Hf6Ga2C [P4/mmm] by PET-OMat-S (machine-learned potential) → isotropic shear modulus μ (Hill approximation) 60.53 GPa, Young's modulus (Voigt–Reuss–Hill average) 156.0 GPa, C11 219.8 GPa, C12 76.18 GPa, C13 90.53 GPa, C33 161.4 GPa
VKN₂ [Fd3̄m, no. 227] by DFT-r2SCAN → isotropic shear modulus μ (Hill approximation) 35.63 GPa, Young's modulus (Voigt–Reuss–Hill average) 96.76 GPa, C11 140.2 GPa, C12 100.0 GPa, C44 52.28 GPa
Pt₃Mn [P6₃/mmc, no. 194], lattice parameters set to MnFe₃ values by PET-OMat-S (machine-learned potential) → isotropic shear modulus μ (Hill approximation) 304.4 GPa, Young's modulus (Voigt–Reuss–Hill average) 838.1 GPa, C11 1567 GPa, C12 989.3 GPa, C13 833.8 GPa, C33 1752 GPa
PbCdRb₂ [Cmcm, no. 63], lattice parameters set to Cs₂CdPb values by PET-MAD-S 1.6 (machine-learned potential) → isotropic shear modulus μ (Hill approximation) 3.47 GPa, Young's modulus (Voigt–Reuss–Hill average) 8.97 GPa, Poisson's ratio (Hill) 0.291, longitudinal wave velocity of the polycrystalline aggregate 1.686 km s⁻¹, shear sound speed (polycrystalline) 0.915 km s⁻¹, elastic Debye temperature θ_D 83.02 K
Cu2CdSiS4 [Aem2] by PET-OMat-S (machine-learned potential) → isotropic shear modulus μ (Hill approximation) 22.85 GPa, Young's modulus (Voigt–Reuss–Hill average) 60.68 GPa, maximum zone-centre phonon frequency ω_max of the modelled cell 505.9 cm^-1, ΔE vs. I4̄2m order 122.1 meV atom⁻¹, Poisson's ratio (Hill) 0.328, longitudinal wave velocity of the polycrystalline aggregate 4.662 km s⁻¹
Mg₂SrSb₂O₈ [P3̄, no. 147] by MACE-MPA-0 (machine-learned potential) → isotropic shear modulus μ (Hill approximation) 19.59 GPa, Young's modulus (Voigt–Reuss–Hill average) 53.14 GPa, C11 101.8 GPa, C12 53.34 GPa, C13 41.43 GPa, C33 84.64 GPa
Sc2S2Se [R-3m] by PET-OMat-S+D3(BJ) (machine-learned potential) → isotropic shear modulus μ (Hill approximation) 24.33 GPa, Young's modulus (Voigt–Reuss–Hill average) 61.24 GPa, C11 115.4 GPa, C12 33.79 GPa, C13 15.55 GPa, C33 53.11 GPa
Ru₄MnSi₃ [I4/mmm, no. 139] by MACE-MPA-0 (machine-learned potential) → isotropic shear modulus μ (Hill approximation) 133.0 GPa, Young's modulus (Voigt–Reuss–Hill average) 341.6 GPa, maximum zone-centre phonon frequency ω_max of the modelled cell 375.8 cm^-1, Poisson's ratio (Hill) 0.284, longitudinal wave velocity of the polycrystalline aggregate 7.075 km s⁻¹, shear sound speed (polycrystalline) 3.886 km s⁻¹
AlTi₇N₂ [Fm3̄m, no. 225] by MACE-MPA-0 (machine-learned potential) → isotropic shear modulus μ (Hill approximation) 81.21 GPa, Young's modulus (Voigt–Reuss–Hill average) 206.5 GPa, C11 238.6 GPa, C12 106.7 GPa, C44 93.34 GPa, Poisson's ratio (Hill) 0.272
TlAgSiSe₄ [I4̄, no. 82] by PET-OMAD-S (machine-learned potential) → isotropic shear modulus μ (Hill approximation) 18.10 GPa, Young's modulus (Voigt–Reuss–Hill average) 45.55 GPa, C11 48.77 GPa, C12 28.38 GPa, C13 22.25 GPa, C33 41.62 GPa
SrS₃ [P4̄2₁m, no. 113] by MACE-MPA-0 (machine-learned potential) → isotropic shear modulus μ (Hill approximation) 7.84 GPa, Young's modulus (Voigt–Reuss–Hill average) 21.68 GPa, C11 49.90 GPa, C12 46.50 GPa, C13 14.04 GPa, C33 40.82 GPa
Mg5BeNiSe8 [Immm] by PET-MAD-S 1.6 (machine-learned potential) → isotropic shear modulus μ (Hill approximation) 36.13 GPa, Young's modulus (Voigt–Reuss–Hill average) 89.46 GPa, Poisson's ratio (Hill) 0.238, longitudinal wave velocity of the polycrystalline aggregate 4.851 km s⁻¹, shear sound speed (polycrystalline) 2.845 km s⁻¹, elastic Debye temperature θ_D 343.9 K
Ta3Cr2Rh [P4/mmm] by SevenNet-l3i5 (machine-learned potential) → isotropic shear modulus μ (Hill approximation) 25.83 GPa, Young's modulus (Voigt–Reuss–Hill average) 74.53 GPa, C11 266.5 GPa, C12 189.2 GPa, C13 189.9 GPa, C33 293.6 GPa
CuGeF6 [P3] by SevenNet-0 (machine-learned potential) → isotropic shear modulus μ (Hill approximation) 15.33 GPa, Young's modulus (Voigt–Reuss–Hill average) 38.80 GPa, maximum zone-centre phonon frequency ω_max of the modelled cell 637.0 cm^-1, ΔE vs. R3̄ order 53.50 meV atom⁻¹, Poisson's ratio (Hill) 0.266, longitudinal wave velocity of the polycrystalline aggregate 3.440 km s⁻¹
Fr₂AsOF₅ [I4mm, no. 107] by DFT (LDA) → isotropic shear modulus μ (Hill approximation) 6.59 GPa, Young's modulus (Voigt–Reuss–Hill average) 18.09 GPa, C11 32.67 GPa, C12 18.87 GPa, C13 19.37 GPa
ordered Cd₀.₁₂₅Zn₀.₈₇₅Te [R3m, no. 160] by Stillinger-Weber (force field) → isotropic shear modulus μ (Hill approximation) 20.20 GPa, Young's modulus (Voigt–Reuss–Hill average) 53.45 GPa, C11 81.36 GPa, C12 37.67 GPa, C13 34.22 GPa, C33 78.87 GPa
AlCu₃ [Pm3̄m, no. 221], lattice parameters set to Ni₃Al values by MACE-MPA-0 (machine-learned potential) → isotropic shear modulus μ (Hill approximation) 74.40 GPa, Young's modulus (Voigt–Reuss–Hill average) 201.0 GPa, C11 265.1 GPa, C12 204.5 GPa, C44 133.7 GPa, Poisson's ratio (Hill) 0.351 [measured: unstrained AlCu3 (bcc, Im-3m): Young's modulus = 81.4 GPa (polycrystal, 873 K)]
Ge4S3Te [C2/m] by PET-OMat-S (machine-learned potential) → isotropic shear modulus μ (Hill approximation) 28.04 GPa, Young's modulus (Voigt–Reuss–Hill average) 71.54 GPa, Poisson's ratio (Hill) 0.275, longitudinal wave velocity of the polycrystalline aggregate 4.307 km s⁻¹, shear sound speed (polycrystalline) 2.398 km s⁻¹, elastic Debye temperature θ_D 284.2 K
MgAg₂SiTe₄ [I4̄, no. 82] by PET-OMat-S (machine-learned potential) → isotropic shear modulus μ (Hill approximation) 14.47 GPa, Young's modulus (Voigt–Reuss–Hill average) 38.59 GPa, C11 51.41 GPa, C12 32.04 GPa, C13 32.55 GPa, C33 50.47 GPa
B1 ZnO by DFT-PBEsol → isotropic shear modulus μ (Hill approximation) 69.88 GPa, Young's modulus (Voigt–Reuss–Hill average) 186.7 GPa, C11 259.6 GPa, C12 154.3 GPa, C44 84.49 GPa [measured: ZnO (P63mc): shear modulus = 45.6 GPa (ceramic, pore-free); ZnO (hexagonal, P63mc): Young's modulus = 122 GPa (polycrystal, 293 K)]
Re₂V [Fd3̄m, no. 227] by MACE-MPA-0 (machine-learned potential) → isotropic shear modulus μ (Hill approximation) 112.5 GPa, Young's modulus (Voigt–Reuss–Hill average) 299.1 GPa, C11 409.7 GPa, C12 232.7 GPa, C44 132.1 GPa, Poisson's ratio (Hill) 0.329
SnHg₂S₂Te [I4/mmm, no. 139] by PET-MAD-S 1.6 (machine-learned potential) → isotropic shear modulus μ (Hill approximation) 18.16 GPa, Young's modulus (Voigt–Reuss–Hill average) 48.56 GPa, C11 56.20 GPa, C12 32.89 GPa, C13 41.34 GPa, C33 150.9 GPa
ZnPbS₂O₈ [P3̄, no. 147], lattice parameters set to BaZnS₂O₈ values by DFT-PBEsol → isotropic shear modulus μ (Hill approximation) 18.51 GPa, Young's modulus (Voigt–Reuss–Hill average) 47.42 GPa, C11 65.85 GPa, C12 8.50 GPa, C13 27.58 GPa
LaSiBi₂ [P4/mmm, no. 123], lattice parameters set to LaGeBi₂ values by PET-OMat-S (machine-learned potential) → isotropic shear modulus μ (Hill approximation) 14.28 GPa, Young's modulus (Voigt–Reuss–Hill average) 39.09 GPa, C11 67.36 GPa, C12 57.51 GPa, C13 37.47 GPa, C33 57.25 GPa
SnSi4C5 [R3m] by PET-OMat-S (machine-learned potential) → isotropic shear modulus μ (Hill approximation) 153.8 GPa, Young's modulus (Voigt–Reuss–Hill average) 358.8 GPa, C11 391.9 GPa, C12 87.02 GPa, C13 44.43 GPa, C33 477.9 GPa
HfAg₂BeS₄ [I4̄2m, no. 121] by DFT-r2SCAN → isotropic shear modulus μ (Hill approximation) 14.54 GPa, Young's modulus (Voigt–Reuss–Hill average) 40.76 GPa, C11 86.39 GPa, C12 65.32 GPa, C13 58.55 GPa
VKHFBr₂ [Pmmm, no. 47] by SevenNet-0 (machine-learned potential) → isotropic shear modulus μ (Hill approximation) 16.63 GPa, Young's modulus (Voigt–Reuss–Hill average) 42.96 GPa, Poisson's ratio (Hill) 0.291, longitudinal wave velocity of the polycrystalline aggregate 4.147 km s⁻¹, shear sound speed (polycrystalline) 2.249 km s⁻¹, elastic Debye temperature θ_D 263.8 K
Pt₉MnNb₂ [P4/mmm, no. 123] by PET-OMat-S (machine-learned potential) → isotropic shear modulus μ (Hill approximation) 90.37 GPa, Young's modulus (Voigt–Reuss–Hill average) 239.0 GPa, C11 316.7 GPa, C12 180.7 GPa, C13 179.1 GPa, C33 304.2 GPa
GaWP [C2, no. 5] by MACE-MPA-0 (machine-learned potential) → isotropic shear modulus μ (Hill approximation) 68.73 GPa, Young's modulus (Voigt–Reuss–Hill average) 181.4 GPa, Poisson's ratio (Hill) 0.320, longitudinal wave velocity of the polycrystalline aggregate 4.853 km s⁻¹, shear sound speed (polycrystalline) 2.499 km s⁻¹, elastic Debye temperature θ_D 343.2 K
GaCa₂AgTe₄ [I4̄2m, no. 121] by MACE-MPA-0 (machine-learned potential) → isotropic shear modulus μ (Hill approximation) 5.85 GPa, Young's modulus (Voigt–Reuss–Hill average) 16.50 GPa, C11 38.80 GPa, C12 26.16 GPa, C13 27.48 GPa, C33 32.84 GPa
HfAg₂Ba₂S₅ [C2/m, no. 12] by DFT-r2SCAN → isotropic shear modulus μ (Hill approximation) 28.11 GPa, Young's modulus (Voigt–Reuss–Hill average) 73.18 GPa, Poisson's ratio (Hill) 0.302, longitudinal wave velocity of the polycrystalline aggregate 4.149 km s⁻¹, shear sound speed (polycrystalline) 2.212 km s⁻¹
AlCu₂Eu [R3̄m, no. 166] by SevenNet-l3i5 (machine-learned potential) → isotropic shear modulus μ (Hill approximation) 27.62 GPa, Young's modulus (Voigt–Reuss–Hill average) 71.85 GPa, C11 120.9 GPa, C12 52.29 GPa, C13 34.43 GPa, C33 77.04 GPa